Simulation summary

compound, method, remark, "reaction energy E_rxn, non-interacting separate adsorbates [eV]"
the reaction cyclo[C(CH(CH2)2)CCHC(CH3)(O)CCH]* → cyclo[C(CH(CH)(CH2))CCHC(CH3)(O)CCH]* + H* on Ru(10-15), optB88-vdW//rev-vdW-DF2, not checked against measurements, -0.37